Within r2SCAN, an O atom (bonded to 3 In; to 4 In without the defect; 3.60 Å from the defect) at an O vacancy (charge 0; the missing O was bonded to 3 In and 1 Zn; nearest metals In at 1.5 Å, In at 2.0 Å, Zn at 2.8 Å, In at 2.8 Å and In at 3.3 Å) in amorphous InGaZnO₄ with a low mass density of 5.24 g cm⁻³ (remark: not checked against measurements; a learned potential made the glass; with the core hole its sign may differ) is found to have an initial-state contribution to the O 1s binding energy shift from the average over O atoms in the defect-free film of -0.17 eV and an O 1s binding energy shift without final-state effects, relative to the same atom in the absence of the defect of -0.11 eV.

Within r2SCAN, an O atom (bonded to 3 In and 1 Zn; 2.77 Å from the defect) at interstitial H (charge +1; as a hydroxyl; nearest metals Zn at 2.4 Å, Zn at 2.5 Å, Zn at 2.5 Å, Zn at 2.5 Å and In at 2.6 Å) in amorphous oxide of In and Zn in the atomic ratio 1:3 (remark: not checked against measurements; a learned potential made the glass; without the cell's charged background, about 0.2 eV higher per unit of positive charge; with the core hole its sign may differ) is found to have an initial-state contribution to the O 1s binding energy shift from the average over O atoms in the defect-free film of 0.09 eV and an O 1s binding energy shift without final-state effects, relative to the same atom in the absence of the defect of 0.18 eV.

Within r2SCAN, an O atom (bonded to 3 In; 2.68 Å from the defect) at an O vacancy (charge 0; the missing O was bonded to 3 In and 1 Ga; nearest metals Ga at 1.6 Å, In at 1.9 Å, In at 2.4 Å, In at 2.5 Å and In at 3.7 Å) in amorphous oxide of In and Ga in the atomic ratio 3:1 (remark: not checked against measurements; a learned potential made the glass; with the core hole its sign may differ) is found to have an initial-state contribution to the O 1s binding energy shift from the average over O atoms in the defect-free film of -0.24 eV and an O 1s binding energy shift without final-state effects, relative to the same atom in the absence of the defect of 0.16 eV.

Within r2SCAN, an O atom (bonded to 2 In and 2 Zn; 3.31 Å from the defect) at an O vacancy (charge +2; the missing O was bonded to 1 In and 3 Zn; nearest metals Zn at 1.9 Å, In at 2.1 Å, Zn at 2.2 Å, Zn at 3.1 Å and Zn at 3.2 Å) in amorphous In-Zn oxide (In:Zn = 1:1) (remark: not checked against measurements; a learned potential made the glass; without the cell's charged background, about 0.2 eV higher per unit of positive charge; with the core hole its sign may differ) is found to have an initial-state contribution to the O 1s binding energy shift from the average over O atoms in the defect-free film of 0.54 eV and an O 1s binding energy shift without final-state effects, relative to the same atom in the absence of the defect of 0.06 eV.

Within r2SCAN, an O atom (bonded to 2 In and 1 Zn; 2.92 Å from the defect) at an O vacancy holding two H (charge +2; as one H on metal and a hydroxyl; the missing O was bonded to 1 Ga and 3 Zn; nearest metals Zn at 1.8 Å, Zn at 1.9 Å, Zn at 2.1 Å, Ga at 2.4 Å and In at 3.4 Å) in non-crystalline In–Ga–Zn oxide with [In]:[Ga]:[Zn] = 1:2:1 (remark: not checked against measurements; a learned potential made the glass; without the cell's charged background, about 0.2 eV higher per unit of positive charge; with the core hole its sign may differ) is found to have an initial-state contribution to the O 1s binding energy shift from the average over O atoms in the defect-free film of 0.23 eV and an O 1s binding energy shift without final-state effects, relative to the same atom in the absence of the defect of 0.28 eV.

Within r2SCAN, an O atom (bonded to 1 Ga and 2 Zn; 3.24 Å from the defect) at an O vacancy (charge 0; the missing O was bonded to 4 Zn; nearest metals Zn at 1.6 Å, Zn at 1.7 Å, Zn at 1.7 Å, Zn at 1.9 Å and Zn at 3.7 Å) in amorphous oxide of Ga and Zn in the atomic ratio 1:5 (remark: not checked against measurements; a learned potential made the glass; with the core hole its sign may differ) is found to have an initial-state contribution to the O 1s binding energy shift from the average over O atoms in the defect-free film of -0.13 eV and an O 1s binding energy shift without final-state effects, relative to the same atom in the absence of the defect of 0.05 eV.

An O atom (of a hydroxyl; neighbours Ga at 1.89 Å (which has 4 O), Ga at 2.05 Å (5 O); H at 1.008 Å; 1.01 Å from the defect) at interstitial H (charge -1; as a hydroxyl; nearest metals Ga at 2.3 Å, Ga at 2.5 Å, Ga at 2.6 Å, Zn at 3.1 Å and Zn at 3.1 Å) in amorphous oxide of Ga and Zn in the atomic ratio 1:2 was studied in r2SCAN (remark: not checked against measurements; a learned potential made the glass; metals trap two of the electrons, and in HSE06 such forms are almost never as stable as charge +1; without the cell's charged background, about 0.2 eV higher per unit of positive charge; with the core hole its sign may differ), where its initial-state contribution to the O 1s binding energy shift from the average over O atoms in the defect-free film equals 0.81 eV and its O 1s binding energy shift without final-state effects, relative to the same atom in the absence of the defect equals 0.39 eV.

Within r2SCAN, an O atom (bonded to 4 Zn; 3.95 Å from the defect) at an O vacancy (charge +2; the missing O was bonded to 1 In and 3 Zn; nearest metals In at 2.0 Å, Zn at 2.4 Å, Zn at 2.4 Å, Zn at 2.5 Å and Zn at 3.1 Å) in non-crystalline In–Ga–Zn oxide with [In]:[Ga]:[Zn] = 1:1:4 (remark: not checked against measurements; a learned potential made the glass; without the cell's charged background, about 0.2 eV higher per unit of positive charge; with the core hole its sign may differ) is found to have an initial-state contribution to the O 1s binding energy shift from the average over O atoms in the defect-free film of -0.40 eV and an O 1s binding energy shift without final-state effects, relative to the same atom in the absence of the defect of -0.10 eV.